Simulation summary

* gaseous ZrCl2(OEt)⁺, singlet, cation of: dichloro(ethoxo)zirconium: ωB97X-D3(BJ) Hirshfeld charge on the Zr atom 1.10 e, Hirshfeld charge on each Cl atom -0.07 e, Hirshfeld charge on the ethoxo ligand 0.05 e
* β-Si3N4(0001) with 6.0 NH2 and 6.0 NH per nm², reaction N-H* + Zr(NEtMe)4 → N-Zr(NEtMe)3* + HNEtMe (first ligand exchange), 1.50 nm² cell: r²SCAN+rVV10 length of the new Zr-N bond in the product 2.08 Å
* amorphous multicomponent oxide with In, Ga and Zn cations in a mole ratio of 10:1:1, O atom (bonded to 2 In and 1 Ga; 3.70 Å from the defect) at an O vacancy (charge 0; the missing O was bonded to 3 In; nearest metals In at 1.9 Å, In at 2.0 Å, In at 2.3 Å, In at 3.5 Å and In at 3.8 Å): DFT-r2SCAN (remark: not checked against measurements; a learned potential made the glass; it may ionize in a larger cell; with the core hole its sign may differ) initial-state O 1s binding-energy shift (relative to its element's mean in the defect-free film) 0.13 eV, initial-state O 1s binding-energy shift (relative to the same atom without the defect) -0.04 eV
* amorphous multicomponent oxide with In, Ga and Zn cations in a mole ratio of 1:3:2, O atom (bonded to 2 Ga and 1 Zn; 2.72 Å from the defect) at an O vacancy holding two H (charge +2; as one H on metal and a hydroxyl; the missing O was bonded to 2 Ga and 1 Zn; nearest metals Ga at 1.7 Å, Zn at 1.9 Å, Ga at 2.5 Å, Ga at 3.1 Å and In at 3.5 Å): LAK on r²SCAN geometries (remark: such values missed their lab check; a learned potential made the glass) quadrupole coupling C_Q of ¹⁷O 5.39 MHz
* an N vacancy near the interface of Si3N4 on the polar faces of GaN, 5.3 Å into the amorphous Si3N4 from interface 2, the N face, (000-1), of GaN against Si3N4, at a site bonded to 3 Si: DFT-HSE06 (remark: one site in one model; the glass itself may hold the carrier; this method missed its lab check) transition level above valence band of GaN (0/-1) 2.61 eV, transition level below conduction band of GaN (0/-1) 0.60 eV, transition level above valence band of amorphous Si3N4 (0/-1) 2.17 eV, transition level below conduction band of amorphous Si3N4 (0/-1) 2.28 eV
* gas-phase dissociative ionization e⁻ + HfCl3(NMe2) → HfCl2(NMe2) + Cl⁺ + 2 e⁻: r²SCAN-D4//ωB97X-D3(BJ) (remark: not checked against measurements) thermochemical threshold energy at 0 K 18.31 eV
* Bi6 cluster on Mo(110), putative global minimum, unreacted with the surface: RPBE (remark: the same calculation in r2SCAN+rVV10 missed its lab check) binding energy per atom against isolated adatoms (positive if bound) -0.10 eV, binding energy per atom against free atoms (positive if bound) 3.65 eV, energy to split into adsorbed clusters of 4 and 2 atoms 0.11 eV, energy to split into adsorbed clusters of 3 and 3 atoms 0.13 eV
* amorphous HfO2 capacitor with TiN(001) electrodes and 5.2 excess O atoms per nm², Ti atom (bonded to 1 O at 1.83 Å and 5 N at 2.09 to 2.26 Å; in the electrode's outer plane) in a stack: LAK ΔSCF on r²SCAN geometries (remark: atoms' shifts narrowly missed their lab check; one small model of the interface; the stack has a lower, rebuilt form) core-level Ti 2p3/2 binding energy (from the Fermi level, calibrated to one measured line) 455.90 eV, core-level Ti 2p binding-energy shift (relative to the mean line inside the electrode) 0.97 eV
* amorphous In-Zn oxide (In:Zn = 1:3), O atom (neighbours Zn at 2.01 Å (which has 4 O), Zn at 2.03 Å (4 O), Zn at 2.06 Å (5 O), In at 2.24 Å (4 O), Zn at 2.29 Å (5 O); 3.38 Å from the defect) at an O vacancy (charge +1; the missing O was bonded to 2 In and 2 Zn; nearest metals In at 1.8 Å, Zn at 2.3 Å, In at 2.6 Å, Zn at 3.2 Å and Zn at 3.3 Å): DFT-r2SCAN (remark: not checked against measurements; a learned potential made the glass; it may ionize in a larger cell; this form is never the stable one in HSE06) isotropic ¹⁷O hyperfine coupling -37.5 MHz, principal ¹⁷O hyperfine value (smallest in size) -30.5 MHz, principal ¹⁷O hyperfine value (middle in size) -30.7 MHz, principal ¹⁷O hyperfine value (largest in size) -51.2 MHz
* reaction NbCp(CO)3* → Nb(CO)3* + (Cp)* on Si-terminated NbSi2(10-12): harmonic transition-state theory on RPBE//rev-vdW-DF2 (remark: the surface itself rearranges; the saddle has no imaginary mode on a rigid slab; the barrier may be too low, as DFT didn't follow the whole path; the barrier may be far too high, as the path may not begin at the reactant's lowest pose; DFT didn't follow the whole path) log10 of the forward rate constant in s⁻¹ (200 °C) -6.5, log10 of the forward rate constant in s⁻¹ (300 °C) -3.1, log10 of the forward rate constant in s⁻¹ (400 °C) -0.7
* Ge in Fd-3m, cubic, interstitial oxygen atom at a 90° Shockley partial dislocation, Burgers vector 1/6⟨112⟩, line along ⟨110⟩, glide plane (111), core structure: glide set, with the double-period reconstruction, one defect per 16.1 Å of line: DFT-r2SCAN (remark: this method missed its lab check in Si) binding energy to the dislocation (positive if they attract, Fermi level 0.02 eV above the valence band) 0.95 eV, binding energy to the dislocation (positive if they attract, Fermi level 0.24 eV above the valence band) 0.95 eV
* HfO2 in P42/nmc, tetragonal, Na_Hf: r²SCAN with HSE06 band edges zero phonon line (electron capture at charge -1) 4.48 eV, relaxation energy (electron capture at charge -1) 3.61 eV, mean phonon energy (electron capture at charge -1) 77 meV, classical barrier to nonradiative capture (electron capture at charge -1) 0.05 eV